AlLaSe3 [R-3c] / DFT-r2SCAN / average volume per atom 23.9 Å³ per atom